Relaxed structures from a DFT study of Ni on W's site beside an adatom of H in free-standing monolayer 2H-WS2

They can include metastable forms and reference structures, such as a clean host or a free molecule. Learned potentials proposed many of the starting structures, and made any amorphous part.

A slab (HNiS72W35, charge +1, net moment 2 μB), relaxed in r2SCAN+rVV10:
109
Lattice="19.0199 0 0 -9.5099 16.4717 0 0 0 19" pbc="T T F"
S 12.658 1.834 7.731
S 15.828 1.842 7.703
S -0.005 1.895 7.722
S -1.596 4.631 7.707
S 1.6 4.594 7.737
S 14.25 4.592 7.732
S -3.178 7.341 7.748
S 0.003 7.336 7.747
S 3.158 12.8 7.746
S 6.331 12.788 7.737
S 4.702 15.537 7.707
S 7.867 15.528 7.723
S 1.563 15.552 7.748
S 3.186 1.772 7.838
S 6.336 1.819 7.798
S 9.496 1.83 7.761
S 4.762 4.558 7.78
S 7.922 4.572 7.771
S 11.084 4.581 7.752
S 3.179 7.319 7.759
S 6.346 7.316 7.767
S 9.511 7.324 7.771
S 12.673 7.332 7.761
S -4.759 10.08 7.785
S -1.592 10.077 7.765
S 1.584 10.066 7.754
S 4.76 10.058 7.759
S 7.943 10.067 7.78
S 11.103 10.074 7.799
S -3.189 12.822 7.814
S -0.013 12.81 7.765
S 9.567 12.826 7.839
S -1.599 15.552 7.785
S -6.349 12.839 7.861
S -4.784 15.549 7.861
S -8.1 15.657 8.206
Ni 18.55 0.271 9.136
W 9.512 0.001 9.328
W 12.668 0.001 9.297
W 7.93 2.746 9.341
W 11.091 2.747 9.312
W -1.597 2.812 9.252
W 1.627 2.798 9.318
W 14.254 2.751 9.281
W -0.004 5.498 9.3
W 3.173 5.494 9.327
W 6.343 5.491 9.336
W 9.51 5.49 9.328
W 12.676 5.492 9.312
W 15.842 5.5 9.297
W -1.585 8.239 9.316
W 1.589 8.237 9.316
W 4.758 8.233 9.326
W 7.925 8.232 9.336
W 11.096 8.23 9.341
W 14.264 8.233 9.328
W 0.003 10.979 9.325
W 3.171 10.976 9.316
W 6.338 10.976 9.327
W 1.582 13.724 9.316
W 4.746 13.726 9.299
W 7.9 13.663 9.318
W 6.276 16.448 9.252
W 4.765 2.745 9.369
W -6.329 10.965 9.377
W -3.163 10.974 9.351
W 9.515 10.971 9.369
W -4.744 13.72 9.419
W -1.576 13.723 9.351
W -3.151 16.469 9.377
W -7.886 13.663 9.501
W -6.266 16.468 9.501
S -0.008 1.774 10.73
S 7.969 15.591 10.73
S 15.854 1.827 10.814
S 6.366 1.843 10.927
S 9.526 1.832 10.891
S 12.687 1.833 10.86
S -1.591 4.583 10.86
S 1.568 4.601 10.889
S 4.759 4.595 10.906
S 7.932 4.58 10.898
S 11.101 4.571 10.88
S 14.266 4.567 10.86
S -3.165 7.311 10.878
S 0 7.319 10.873
S 3.169 7.325 10.887
S 6.338 7.321 10.897
S 9.509 7.311 10.899
S 12.685 7.305 10.892
S -4.733 10.034 10.916
S 11.096 10.036 10.927
S -1.569 10.052 10.895
S 1.591 10.062 10.883
S 4.75 10.064 10.887
S 7.909 10.052 10.907
S -3.129 12.787 10.936
S 0.02 12.803 10.895
S 3.171 12.811 10.872
S 6.309 12.812 10.889
S -1.546 15.553 10.916
S 1.595 15.556 10.877
S 4.745 15.557 10.859
S 3.17 1.879 10.956
S -6.278 12.725 11.005
S 9.467 12.785 10.956
S -4.649 15.545 11.005
H -8.782 16.054 11.153
S -7.621 15.38 11.297

A slab (HNiS72W35, charge +1), relaxed in r2SCAN+rVV10:
109
Lattice="19.0199 0 0 -9.5099 16.4717 0 0 0 19" pbc="T T F"
S 12.656 1.835 7.724
S 15.827 1.843 7.701
S -0.02 1.907 7.711
S -1.601 4.638 7.699
S 1.595 4.582 7.735
S 11.083 4.581 7.742
S 14.247 4.592 7.724
S -3.179 7.342 7.74
S 0.003 7.335 7.738
S 3.179 7.316 7.748
S 1.586 10.064 7.745
S 4.762 10.059 7.748
S 3.158 12.799 7.738
S 6.338 12.797 7.734
S 4.691 15.537 7.699
S 7.847 15.534 7.71
S 1.561 15.552 7.74
S 3.176 1.773 7.818
S 6.337 1.816 7.785
S 9.495 1.829 7.752
S 4.76 4.552 7.77
S 7.92 4.571 7.758
S 6.346 7.316 7.753
S 9.51 7.325 7.758
S 12.672 7.333 7.752
S -4.757 10.079 7.776
S -1.59 10.076 7.757
S 7.946 10.071 7.769
S 11.105 10.074 7.784
S -3.182 12.817 7.801
S -0.012 12.809 7.757
S 9.561 12.834 7.817
S -1.598 15.55 7.776
S -6.344 12.832 7.857
S -4.776 15.549 7.858
S -8.102 15.657 8.25
Ni 18.508 0.294 9.149
W -1.596 2.827 9.247
W 6.262 16.439 9.247
W 9.511 0.001 9.32
W 12.663 0.003 9.29
W 7.927 2.746 9.331
W 11.088 2.748 9.303
W 1.634 2.783 9.315
W 14.25 2.753 9.274
W -0.008 5.499 9.292
W 3.171 5.489 9.316
W 6.341 5.491 9.322
W 9.508 5.491 9.316
W 12.674 5.494 9.303
W 15.837 5.502 9.29
W -1.584 8.238 9.308
W 1.59 8.235 9.307
W 4.76 8.232 9.313
W 7.924 8.233 9.322
W 11.094 8.232 9.33
W 14.264 8.233 9.319
W -3.161 10.975 9.343
W 0.006 10.977 9.317
W 3.172 10.975 9.307
W 6.341 10.979 9.315
W -1.576 13.72 9.343
W 1.583 13.723 9.308
W 4.742 13.727 9.291
W 7.915 13.663 9.314
W 6.365 0.002 9.368
W 4.762 2.734 9.358
W 9.522 10.979 9.356
W 12.689 10.958 9.367
W -4.733 13.713 9.409
W -7.892 13.673 9.485
W -6.278 16.469 9.487
S -0.021 1.791 10.726
S 7.946 15.591 10.726
S 15.853 1.827 10.805
S 6.366 1.843 10.919
S 9.523 1.833 10.882
S 12.683 1.835 10.853
S 3.169 1.878 10.949
S -1.596 4.593 10.855
S 1.569 4.597 10.876
S 4.759 4.589 10.892
S 7.929 4.582 10.887
S 11.097 4.574 10.871
S 14.261 4.569 10.853
S -3.167 7.314 10.87
S 0.002 7.32 10.865
S 3.171 7.322 10.876
S 6.339 7.321 10.884
S 9.506 7.313 10.886
S 12.682 7.307 10.882
S -4.733 10.034 10.908
S 11.095 10.036 10.919
S -1.567 10.051 10.887
S 1.594 10.06 10.874
S 4.754 10.063 10.876
S 7.914 10.054 10.892
S -3.125 12.784 10.931
S 0.021 12.801 10.887
S 3.171 12.808 10.865
S 6.312 12.813 10.875
S 9.467 12.788 10.948
S -1.546 15.552 10.908
S 1.592 15.556 10.87
S 4.733 15.555 10.855
S -6.279 12.725 10.985
S -4.65 15.545 10.986
H -8.764 16.038 11.158
S -7.606 15.371 11.301

A slab (HNiS72W35, charge +2, net moment 1 μB), relaxed in HSE06:
109
Lattice="18.9535 0 0 -9.4768 16.4142 0 0 0 19" pbc="T T F"
S 3.184 1.837 7.29
S 6.34 1.828 7.314
S 9.491 1.822 7.337
S 0.031 1.935 7.28
S 14.214 4.536 7.342
S -1.584 4.599 7.304
S 1.605 4.636 7.283
S 4.759 4.576 7.311
S 7.912 4.561 7.329
S 11.064 4.551 7.342
S -3.167 7.299 7.329
S 0 7.324 7.317
S 3.172 7.321 7.324
S 6.327 7.301 7.337
S 9.479 7.291 7.342
S 12.634 7.287 7.335
S -4.746 10.028 7.332
S -1.582 10.039 7.328
S 1.584 10.045 7.34
S 11.043 10.024 7.35
S -6.321 12.755 7.319
S -3.155 12.763 7.327
S 0.006 12.77 7.342
S -7.88 15.502 7.325
S -4.699 15.49 7.294
S -1.565 15.502 7.33
S 12.647 1.81 7.365
S 15.816 1.756 7.397
S 4.74 10.037 7.357
S 7.889 10.026 7.367
S 3.168 12.77 7.38
S 6.317 12.769 7.42
S 9.428 12.765 7.403
S 1.588 15.499 7.363
S 4.74 15.481 7.417
S 8.025 15.57 7.745
Ni 0.414 0.313 8.731
W 1.6 2.826 8.828
W -6.268 16.394 8.84
W 6.323 0.005 8.877
W 9.473 0.004 8.903
W 12.621 0.002 8.944
W 4.752 2.746 8.861
W 7.906 2.736 8.888
W 11.059 2.731 8.909
W 14.224 2.726 8.923
W -1.57 2.806 8.87
W 0.011 5.495 8.867
W 3.177 5.49 8.872
W 6.327 5.471 8.886
W 9.483 5.467 8.897
W 12.643 5.467 8.899
W 15.793 5.471 8.887
W -1.582 8.215 8.884
W 1.581 8.215 8.887
W 4.743 8.204 8.9
W 7.9 8.194 8.91
W 11.06 8.196 8.902
W 14.21 8.205 8.892
W -3.164 10.941 8.888
W -0.006 10.944 8.897
W 3.153 10.934 8.92
W 6.306 10.915 8.943
W 9.473 10.92 8.933
W 12.633 10.94 8.896
W 11.064 13.627 8.894
W -4.739 13.683 8.878
W -1.582 13.679 8.892
W 1.568 13.674 8.922
W 4.722 13.662 8.977
W 6.239 16.365 9.033
W 7.854 13.588 9.052
S 0.024 1.826 10.32
S -7.981 15.563 10.302
S 3.153 1.828 10.391
S 6.314 1.829 10.436
S -1.559 4.595 10.442
S 1.594 4.592 10.43
S 4.744 4.557 10.435
S -3.158 7.298 10.446
S 0 7.304 10.44
S 3.158 7.295 10.448
S -3.167 12.768 10.444
S -4.737 15.506 10.436
S 9.469 1.827 10.462
S 12.629 1.839 10.487
S 15.831 1.846 10.487
S 7.9 4.555 10.451
S 11.06 4.561 10.461
S 14.222 4.565 10.463
S 6.318 7.278 10.46
S 9.484 7.281 10.464
S 12.642 7.289 10.459
S -4.738 10.029 10.452
S -1.589 10.03 10.451
S 1.563 10.021 10.463
S 4.717 9.997 10.483
S 7.898 9.993 10.49
S 11.073 10.008 10.47
S 3.118 12.74 10.5
S 9.518 12.72 10.516
S -6.301 12.771 10.457
S -0.022 12.761 10.465
S -1.592 15.504 10.45
S 1.545 15.5 10.482
S 6.257 12.678 10.558
S 4.645 15.479 10.555
S 7.783 15.409 10.703
H 7.012 14.973 11.72

A slab (HNiS72W35, charge +2, net moment 1 μB), relaxed in HSE06:
109
Lattice="18.9535 0 0 -9.4768 16.4142 0 0 0 19" pbc="T T F"
S 12.607 1.835 7.726
S 15.768 1.84 7.705
S -1.589 4.599 7.712
S 1.593 4.559 7.743
S 11.044 4.573 7.747
S 14.197 4.578 7.73
S -3.167 7.309 7.747
S 0.002 7.298 7.747
S 1.574 10.024 7.748
S 6.287 12.742 7.725
S 3.133 12.752 7.735
S 1.547 15.5 7.74
S 4.656 15.486 7.699
S 7.784 15.474 7.703
S -0.008 1.838 7.75
S 3.182 1.77 7.841
S 6.32 1.819 7.793
S 9.462 1.83 7.755
S 4.748 4.547 7.777
S 7.896 4.564 7.764
S 3.166 7.288 7.754
S 6.325 7.298 7.759
S 9.478 7.309 7.765
S 12.627 7.312 7.756
S -4.741 10.042 7.784
S -1.587 10.034 7.761
S 4.74 10.021 7.75
S 7.922 10.046 7.769
S 11.059 10.053 7.79
S -3.17 12.774 7.808
S -0.016 12.762 7.759
S 9.532 12.828 7.832
S -1.59 15.5 7.778
S -6.303 12.788 7.856
S -4.75 15.499 7.858
S -8.027 15.583 8.207
Ni 18.467 0.205 9.153
W 6.223 16.389 9.245
W 9.476 0.005 9.318
W 12.606 0.007 9.287
W 7.905 2.745 9.332
W 11.049 2.745 9.303
W 14.196 2.744 9.277
W -1.592 2.79 9.259
W 1.621 2.769 9.323
W -0.005 5.466 9.299
W 3.162 5.47 9.321
W 6.324 5.481 9.326
W 9.475 5.48 9.318
W 12.628 5.48 9.305
W 15.785 5.474 9.294
W -1.58 8.204 9.31
W 1.583 8.203 9.309
W 4.742 8.204 9.315
W 7.897 8.217 9.323
W 11.057 8.214 9.331
W 14.213 8.202 9.322
W -3.148 10.934 9.344
W 0.002 10.936 9.317
W 3.153 10.936 9.304
W 6.318 10.942 9.31
W 7.829 13.649 9.294
W -1.568 13.676 9.343
W 1.571 13.676 9.305
W 4.711 13.676 9.285
W 6.349 0.003 9.369
W 4.757 2.741 9.364
W 12.641 10.927 9.369
W 9.481 10.962 9.353
W -4.713 13.672 9.413
W 3.26 0.005 9.506
W -7.813 13.636 9.484
S -0.015 1.73 10.727
S 7.868 15.519 10.742
S 15.787 1.819 10.808
S 4.697 15.5 10.846
S 6.353 1.843 10.916
S 9.491 1.832 10.879
S 12.632 1.831 10.85
S -1.588 4.56 10.855
S 1.565 4.575 10.882
S 4.748 4.586 10.896
S 7.906 4.574 10.886
S 11.057 4.564 10.869
S 14.209 4.554 10.852
S -3.156 7.282 10.868
S 0.001 7.287 10.863
S 3.159 7.298 10.875
S 6.319 7.305 10.883
S 9.473 7.298 10.883
S 12.636 7.286 10.881
S -4.717 9.997 10.904
S -1.562 10.012 10.885
S 1.584 10.023 10.87
S 4.734 10.031 10.868
S 7.887 10.036 10.888
S 11.046 10.017 10.913
S -3.109 12.74 10.927
S 0.019 12.756 10.882
S 3.15 12.762 10.859
S 6.271 12.766 10.864
S 9.435 12.797 10.924
S -1.535 15.5 10.905
S 1.579 15.502 10.865
S 3.175 1.884 10.955
S -6.24 12.678 10.991
S -4.607 15.492 10.998
H -8.704 15.965 11.199
S -7.529 15.317 11.301

A slab (HNiS72W35, charge +1), relaxed in HSE06:
109
Lattice="18.9535 0 0 -9.4768 16.4142 0 0 0 19" pbc="T T F"
S 3.175 1.833 7.297
S 6.337 1.827 7.321
S 9.487 1.823 7.347
S 0.01 1.892 7.309
S -1.592 4.582 7.321
S 1.591 4.621 7.295
S 4.751 4.574 7.321
S 7.905 4.564 7.339
S -3.166 7.297 7.341
S -0.001 7.314 7.332
S 3.167 7.316 7.336
S 6.323 7.304 7.347
S 12.631 7.292 7.347
S -4.74 10.024 7.341
S -1.576 10.033 7.339
S -6.304 12.744 7.321
S -3.143 12.756 7.332
S -7.833 15.476 7.309
S -4.679 15.482 7.295
S -1.557 15.499 7.336
S 12.634 1.813 7.375
S 15.778 1.781 7.404
S 14.207 4.549 7.358
S 11.057 4.556 7.352
S 9.475 7.297 7.352
S 1.587 10.042 7.35
S 4.742 10.042 7.368
S 7.888 10.034 7.376
S 11.043 10.029 7.358
S 0.014 12.767 7.35
S 3.174 12.775 7.389
S 6.324 12.783 7.427
S 9.432 12.772 7.404
S 1.591 15.5 7.368
S 4.756 15.498 7.427
S 8.063 15.597 7.753
Ni 0.478 0.276 8.73
W 1.583 2.81 8.838
W -6.251 16.379 8.838
W 6.332 0.001 8.882
W 9.476 0.001 8.91
W 4.747 2.741 8.866
W 7.9 2.737 8.895
W 11.05 2.737 8.918
W 14.202 2.738 8.938
W 17.333 2.786 8.892
W -3.161 5.478 8.903
W 0.006 5.484 8.881
W 3.167 5.483 8.882
W 6.32 5.472 8.895
W 9.476 5.471 8.907
W 12.632 5.474 8.911
W -1.582 8.21 8.897
W 1.58 8.212 8.898
W 4.74 8.205 8.91
W 7.896 8.201 8.919
W 11.057 8.202 8.911
W 14.213 8.205 8.903
W -6.313 10.937 8.903
W -3.157 10.938 8.897
W -0.001 10.942 8.906
W 3.155 10.938 8.929
W 9.473 10.929 8.938
W 11.08 13.617 8.892
W -4.725 13.677 8.881
W -1.574 13.676 8.898
W 1.574 13.677 8.929
W 12.617 0 8.95
W 15.726 0.002 9.046
W 6.309 10.926 8.951
W 7.865 13.617 9.047
W 4.728 13.672 8.982
S 0.012 1.768 10.309
S -7.94 15.54 10.309
S 3.147 1.817 10.391
S 6.31 1.826 10.44
S 1.585 4.574 10.44
S 4.737 4.551 10.44
S -4.723 15.499 10.44
S 9.463 1.827 10.468
S 12.612 1.838 10.496
S 15.791 1.877 10.513
S -1.565 4.584 10.46
S 7.893 4.556 10.457
S 11.051 4.565 10.471
S 14.211 4.579 10.475
S -3.158 7.3 10.461
S 0 7.297 10.45
S 3.156 7.29 10.456
S 6.314 7.281 10.468
S 9.479 7.287 10.471
S 12.638 7.296 10.468
S -4.733 10.029 10.461
S -1.583 10.028 10.46
S 1.567 10.021 10.471
S 4.721 10.004 10.49
S 7.898 10.003 10.497
S 11.072 10.017 10.475
S 3.126 12.748 10.505
S 9.522 12.736 10.513
S -6.289 12.766 10.46
S -3.157 12.765 10.45
S -0.015 12.76 10.471
S -1.586 15.502 10.456
S 1.548 15.5 10.49
S 6.269 12.7 10.558
S 4.656 15.493 10.558
S 7.805 15.449 10.697
H 7.028 15 11.705

A slab (HNiS72W35, charge +1, net moment 2 μB), relaxed in HSE06:
109
Lattice="18.9535 0 0 -9.4768 16.4142 0 0 0 19" pbc="T T F"
S 3.174 1.832 7.299
S 6.336 1.826 7.325
S 0.004 1.89 7.312
S -1.593 4.587 7.323
S 1.59 4.619 7.299
S 4.75 4.573 7.325
S 7.905 4.563 7.344
S -3.165 7.299 7.346
S -0.001 7.315 7.336
S 3.167 7.316 7.34
S -4.738 10.023 7.346
S -1.575 10.033 7.344
S -6.301 12.74 7.324
S -3.142 12.756 7.337
S -7.838 15.472 7.313
S -4.682 15.481 7.3
S -1.557 15.499 7.34
S 9.487 1.823 7.351
S 12.634 1.815 7.381
S 15.775 1.78 7.41
S 11.057 4.556 7.358
S 14.207 4.551 7.362
S 6.323 7.303 7.351
S 9.475 7.296 7.358
S 12.631 7.292 7.353
S 1.588 10.043 7.354
S 4.743 10.042 7.372
S 7.889 10.034 7.381
S 11.045 10.027 7.363
S 0.015 12.768 7.355
S 3.177 12.776 7.394
S 6.325 12.785 7.428
S 9.43 12.77 7.411
S 1.592 15.5 7.372
S 4.758 15.498 7.429
S 8.059 15.595 7.738
Ni 0.467 0.27 8.729
W 1.581 2.805 8.84
W -6.257 16.381 8.841
W 6.33 0.001 8.886
W 9.476 0.002 8.914
W 4.746 2.739 8.87
W 7.899 2.736 8.899
W 11.049 2.737 8.923
W 14.202 2.742 8.942
W 17.336 2.791 8.894
W -3.162 5.479 8.908
W 0.004 5.484 8.884
W 3.166 5.481 8.885
W 6.319 5.472 8.899
W 9.476 5.471 8.912
W 12.632 5.474 8.916
W -1.582 8.211 8.901
W 1.581 8.213 8.902
W 4.74 8.205 8.914
W 7.896 8.2 8.923
W 11.057 8.202 8.916
W 14.214 8.206 8.909
W -6.312 10.936 8.908
W -3.156 10.938 8.902
W 0 10.943 8.911
W 3.156 10.938 8.933
W 9.476 10.927 8.942
W 11.086 13.618 8.894
W -4.725 13.675 8.885
W -1.574 13.676 8.903
W 1.574 13.678 8.933
W 12.62 -0.001 8.954
W 15.722 0.002 9.05
W 6.31 10.929 8.954
W 4.733 13.675 8.986
W 7.863 13.613 9.05
S 0.006 1.762 10.309
S -7.949 15.539 10.31
S 3.145 1.816 10.395
S 6.308 1.826 10.444
S 4.736 4.55 10.444
S 1.583 4.571 10.442
S -4.727 15.5 10.442
S 9.462 1.827 10.473
S 12.613 1.838 10.5
S 15.791 1.876 10.515
S -1.565 4.585 10.465
S 7.892 4.556 10.462
S 11.05 4.565 10.476
S 14.211 4.581 10.481
S -3.157 7.301 10.466
S 0 7.297 10.454
S 3.156 7.289 10.46
S 6.313 7.28 10.472
S 9.479 7.286 10.476
S 12.638 7.296 10.474
S -4.732 10.029 10.466
S -1.582 10.029 10.464
S 1.568 10.021 10.475
S 4.722 10.005 10.493
S 7.898 10.003 10.5
S 11.073 10.016 10.481
S 3.129 12.749 10.508
S 9.521 12.736 10.516
S -6.288 12.765 10.465
S -3.157 12.766 10.455
S -0.014 12.761 10.476
S -1.587 15.502 10.46
S 1.549 15.501 10.494
S 6.27 12.701 10.563
S 4.658 15.493 10.564
S 7.807 15.449 10.699
H 7.022 14.998 11.701

A slab (HNiS72W35, charge +1, net moment 2 μB), relaxed in HSE06:
109
Lattice="18.9535 0 0 -9.4768 16.4142 0 0 0 19" pbc="T T F"
S 12.614 1.828 7.735
S 15.776 1.834 7.711
S -0.004 1.889 7.736
S -1.591 4.618 7.713
S 1.594 4.582 7.743
S 14.201 4.576 7.735
S 6.306 12.742 7.742
S 4.682 15.483 7.712
S 7.84 15.474 7.736
S 3.175 1.768 7.843
S 6.314 1.814 7.801
S 9.463 1.825 7.764
S 4.744 4.546 7.784
S 7.893 4.557 7.773
S 11.045 4.566 7.755
S -3.168 7.317 7.752
S 0.002 7.313 7.751
S 3.166 7.297 7.763
S 6.322 7.292 7.77
S 9.477 7.3 7.773
S 12.628 7.307 7.764
S -4.744 10.046 7.788
S -1.588 10.043 7.768
S 1.576 10.033 7.758
S 4.74 10.023 7.762
S 7.912 10.032 7.784
S 11.062 10.039 7.801
S -3.18 12.778 7.816
S -0.015 12.767 7.768
S 3.144 12.756 7.75
S 9.533 12.78 7.843
S -1.595 15.499 7.788
S 1.556 15.499 7.751
S -6.327 12.795 7.863
S -4.767 15.496 7.863
S -8.067 15.6 8.201
Ni 18.483 0.272 9.15
W 9.477 0.002 9.326
W 12.621 0.002 9.296
W 7.902 2.738 9.339
W 11.052 2.738 9.31
W 14.204 2.742 9.281
W -1.589 2.807 9.255
W 1.619 2.792 9.318
W -0.006 5.483 9.3
W 3.161 5.479 9.327
W 6.32 5.474 9.334
W 9.475 5.472 9.326
W 12.632 5.474 9.31
W 15.786 5.483 9.297
W -1.581 8.212 9.315
W 1.582 8.211 9.316
W 4.74 8.206 9.325
W 7.896 8.204 9.334
W 11.056 8.202 9.339
W 14.213 8.205 9.326
W -3.154 10.937 9.349
W 0.001 10.942 9.324
W 3.157 10.939 9.316
W 6.312 10.937 9.326
W 7.868 13.616 9.319
W -1.572 13.677 9.349
W 1.574 13.677 9.315
W 4.726 13.677 9.3
W 6.252 16.386 9.255
W 6.337 -0.001 9.375
W 4.749 2.739 9.368
W -6.308 10.927 9.375
W 9.479 10.932 9.367
W -4.729 13.673 9.417
W -7.86 13.615 9.499
W -6.243 16.413 9.499
S -0.012 1.776 10.732
S 7.934 15.536 10.733
S 15.8 1.82 10.809
S 6.344 1.838 10.92
S 9.492 1.827 10.885
S 12.642 1.827 10.854
S 3.161 1.878 10.949
S -1.588 4.574 10.856
S 1.563 4.589 10.885
S 4.742 4.582 10.901
S 7.904 4.566 10.892
S 11.061 4.557 10.874
S 14.215 4.552 10.855
S -3.156 7.289 10.872
S -0.002 7.297 10.868
S 3.156 7.303 10.883
S 6.315 7.297 10.891
S 9.475 7.286 10.892
S 12.64 7.28 10.885
S -4.718 10 10.909
S -1.566 10.019 10.89
S 1.582 10.029 10.878
S 4.73 10.029 10.883
S 7.879 10.016 10.901
S 11.056 10.001 10.92
S -3.12 12.744 10.929
S 9.43 12.737 10.95
S 0.017 12.76 10.89
S 3.157 12.767 10.868
S 6.284 12.766 10.885
S -1.542 15.5 10.909
S 1.586 15.503 10.872
S 4.722 15.502 10.856
S -6.256 12.68 10.998
S -4.632 15.492 10.998
H -8.741 15.995 11.198
S -7.58 15.319 11.289

A slab (HNiS72W35, charge +1), relaxed in HSE06:
109
Lattice="18.9535 0 0 -9.4768 16.4142 0 0 0 19" pbc="T T F"
S 3.175 1.833 7.297
S 6.337 1.827 7.322
S 9.487 1.823 7.348
S 0.009 1.892 7.309
S -1.592 4.582 7.322
S 1.591 4.62 7.296
S 4.751 4.574 7.322
S 7.905 4.564 7.34
S -3.166 7.297 7.341
S -0.001 7.314 7.333
S 3.167 7.316 7.337
S 6.322 7.304 7.348
S 12.63 7.292 7.348
S -4.74 10.024 7.342
S -1.576 10.033 7.34
S -6.305 12.744 7.323
S -3.143 12.756 7.333
S -7.833 15.475 7.311
S -4.68 15.481 7.296
S -1.557 15.498 7.337
S 12.634 1.813 7.376
S 15.778 1.781 7.405
S 14.207 4.548 7.359
S 11.057 4.556 7.353
S 9.474 7.297 7.353
S 1.587 10.042 7.351
S 4.742 10.042 7.369
S 7.887 10.034 7.377
S 11.042 10.029 7.359
S 0.014 12.767 7.351
S 3.174 12.775 7.39
S 6.324 12.784 7.429
S 9.432 12.772 7.406
S 1.591 15.5 7.369
S 4.756 15.498 7.429
S 8.063 15.597 7.754
Ni 0.478 0.276 8.73
W 1.582 2.81 8.839
W -6.252 16.38 8.839
W 6.331 0.001 8.883
W 9.476 0.001 8.911
W 4.747 2.74 8.867
W 7.899 2.736 8.895
W 11.05 2.737 8.919
W 14.202 2.738 8.939
W 17.334 2.786 8.893
W -3.162 5.478 8.903
W 0.005 5.484 8.882
W 3.166 5.482 8.882
W 6.32 5.472 8.895
W 9.476 5.471 8.907
W 12.632 5.473 8.912
W -1.583 8.21 8.897
W 1.58 8.212 8.899
W 4.739 8.205 8.911
W 7.896 8.2 8.92
W 11.056 8.202 8.912
W 14.213 8.205 8.904
W -6.314 10.937 8.904
W -3.158 10.938 8.897
W -0.001 10.942 8.907
W 3.155 10.938 8.93
W 9.472 10.929 8.939
W 11.08 13.617 8.894
W -4.725 13.677 8.882
W -1.574 13.676 8.899
W 1.574 13.677 8.93
W 12.617 0 8.951
W 15.726 0.002 9.048
W 6.309 10.927 8.952
W 7.864 13.617 9.049
W 4.728 13.673 8.983
S 0.012 1.766 10.309
S -7.94 15.54 10.31
S 3.147 1.817 10.392
S 6.31 1.826 10.441
S 1.584 4.573 10.441
S 4.737 4.551 10.441
S -4.723 15.499 10.441
S 9.463 1.827 10.468
S 12.612 1.838 10.497
S 15.791 1.877 10.514
S -1.565 4.584 10.46
S 7.892 4.556 10.458
S 11.05 4.565 10.472
S 14.211 4.579 10.476
S -3.158 7.3 10.462
S -0.001 7.297 10.451
S 3.155 7.289 10.457
S 6.314 7.281 10.469
S 9.479 7.286 10.472
S 12.637 7.296 10.469
S -4.733 10.029 10.462
S -1.584 10.028 10.46
S 1.567 10.021 10.472
S 4.721 10.004 10.491
S 7.897 10.003 10.498
S 11.071 10.016 10.476
S 3.126 12.748 10.506
S 9.521 12.735 10.515
S -6.289 12.766 10.461
S -3.157 12.765 10.451
S -0.015 12.76 10.472
S -1.586 15.502 10.457
S 1.547 15.5 10.491
S 6.269 12.7 10.56
S 4.657 15.493 10.559
S 7.805 15.449 10.699
H 7.025 15 11.704

A slab (HNiS72W35, net moment 1 μB), relaxed in HSE06:
109
Lattice="18.9535 0 0 -9.4768 16.4142 0 0 0 19" pbc="T T F"
S 3.166 1.826 7.319
S 6.331 1.822 7.344
S 0.008 1.932 7.314
S -1.592 4.601 7.336
S 1.593 4.637 7.312
S 4.748 4.572 7.342
S -4.695 15.477 7.321
S 9.487 1.819 7.369
S 12.639 1.812 7.394
S 15.784 1.781 7.414
S 14.211 4.55 7.377
S 7.904 4.558 7.362
S 11.059 4.552 7.374
S -3.165 7.306 7.363
S 0 7.327 7.352
S 3.169 7.324 7.356
S 6.322 7.3 7.369
S 9.476 7.29 7.375
S 12.634 7.289 7.372
S -4.74 10.028 7.365
S -1.576 10.04 7.363
S 1.589 10.049 7.371
S 4.745 10.045 7.386
S 7.887 10.022 7.399
S 11.05 10.019 7.386
S -6.324 12.748 7.353
S 9.433 12.732 7.414
S -3.151 12.759 7.36
S 0.014 12.771 7.373
S 3.183 12.778 7.408
S 6.346 12.786 7.446
S -7.875 15.475 7.351
S -1.562 15.498 7.361
S 1.596 15.499 7.389
S 4.77 15.498 7.441
S 8.093 15.606 7.756
Ni 0.472 0.323 8.748
W 9.478 -0.001 8.931
W 4.74 2.738 8.886
W 7.897 2.731 8.916
W 11.054 2.733 8.938
W 1.578 2.827 8.852
W 17.333 2.803 8.903
W -3.159 5.486 8.922
W 0.006 5.498 8.898
W 3.167 5.491 8.901
W 6.317 5.468 8.915
W 9.477 5.465 8.929
W 12.636 5.469 8.932
W -4.738 8.209 8.927
W -1.581 8.218 8.918
W 1.582 8.22 8.919
W 4.74 8.21 8.93
W 7.896 8.191 8.941
W 11.059 8.193 8.935
W -6.308 10.937 8.93
W -3.159 10.94 8.922
W 0.001 10.948 8.928
W 3.16 10.941 8.948
W 11.031 13.588 8.929
W -4.735 13.677 8.908
W -1.576 13.676 8.922
W 1.58 13.677 8.948
W -6.271 16.37 8.862
W -3.155 16.412 8.905
W 14.21 2.737 8.953
W 6.308 10.929 8.968
W 9.474 10.912 8.963
W 4.743 13.675 8.996
W 3.153 16.412 8.967
W 6.277 16.412 9.047
W 7.921 13.596 9.059
S 0.009 1.801 10.328
S -7.99 15.553 10.308
S 3.135 1.816 10.407
S 6.303 1.824 10.46
S 9.465 1.823 10.487
S 12.622 1.834 10.512
S 15.803 1.869 10.52
S 4.732 4.549 10.459
S -1.564 4.594 10.477
S 1.584 4.586 10.458
S 7.891 4.551 10.477
S 11.054 4.559 10.491
S 14.217 4.575 10.493
S -3.156 7.305 10.483
S 0.001 7.306 10.471
S 3.157 7.296 10.476
S 6.311 7.277 10.488
S 9.479 7.279 10.494
S 12.642 7.29 10.49
S -4.732 10.03 10.488
S -1.581 10.034 10.482
S 1.571 10.028 10.491
S 4.725 10.01 10.509
S 7.891 9.993 10.516
S 11.078 10.004 10.499
S -6.304 12.767 10.488
S -3.162 12.768 10.473
S -0.011 12.765 10.492
S 3.14 12.753 10.52
S -4.738 15.499 10.464
S -1.589 15.502 10.477
S 1.558 15.501 10.507
S 6.293 12.708 10.567
S 9.52 12.694 10.555
S 4.683 15.495 10.566
S 7.849 15.448 10.691
H 7.056 14.998 11.688
